Calculated properties

Mn$_{2}$HgCuO$_{6}$ (C2/m, monoclinic) / derived from displacements and Berry phases for the dielectric response (r2SCAN+U) / lowest polar vibration: 71 cm⁻¹